Calculations on LiSr4Si4N8F in P4nc with HSE06 yield a theoretical energy gap of 3.53 eV.

Calculations on K2Cd3Ge2S8 in C2 with HSE06 yield a theoretical energy gap of 2.83 eV.

Calculations on HfMnCa2O6 in P2_1/c with HSE06 yield a theoretical energy gap of 3.71 eV.

Calculations on Cs4GeSe4 in P4_2/nmc with HSE06 yield a theoretical energy gap of 2.95 eV.

With r2SCAN+rVV10, we obtain for IrZn2Br8 in C2/m a theoretical energy gap of 0.31 eV.

With HSE06, we obtain for Cs4IrH6 in R-3c a theoretical energy gap of 0.00 eV.

Calculations on CoCsO2 in Cmce with HSE06 yield a theoretical energy gap of 3.00 eV.

Calculations on PbLa3VO8 in Cmcm with HSE06 yield a theoretical energy gap of 3.90 eV.

With HSE06, we obtain for CuNa3Br4 in I-42m a theoretical energy gap of 3.57 eV.

Calculations on CuAg3Cl4 in I-42m with HSE06 yield a theoretical energy gap of 1.93 eV.

With HSE06, we obtain for CmMnPO in P4/nmm a theoretical energy gap of 1.52 eV.

With HSE06, we obtain for CuMn2P3O12 in P-1 a theoretical energy gap of 2.53 eV.

With HSE06, we obtain for YCeNa2Se4 in P2/m a theoretical energy gap of 2.72 eV.

With HSE06, we obtain for PtSbSe in Pmn21 a theoretical energy gap of 0.00 eV.

With r2SCAN+rVV10, we obtain for SnPu2Cl8 in C2/m a theoretical energy gap of 0.84 eV.

Calculations on VNi2Se4 in P-42m with HSE06 yield a theoretical energy gap of 0.00 eV.

Calculations on Bi2AlRb2Cs in Ibam with HSE06 yield a theoretical energy gap of 0.58 eV.

Calculations on MgCm2VO6 in C2/m with r2SCAN+U yield a theoretical energy gap of 1.06 eV.

With HSE06, we obtain for Zr2CrS4 in C2/m a theoretical energy gap of 0.00 eV.

With HSE06, we obtain for VAmSiO5 in P-1 a theoretical energy gap of 2.06 eV.

With HSE06, we obtain for Sr2BaO3 in P-3m1 a theoretical energy gap of 4.15 eV.

With HSE06, we obtain for ZnLa2SrO5 in I4/mcm a theoretical energy gap of 4.79 eV.

Calculations on Rh2Ni7Fe in P-1 with HSE06 yield a theoretical energy gap of 0.00 eV.

Calculations on Tc2Ac3O10 in C2/m with HSE06 yield a theoretical energy gap of 1.00 eV.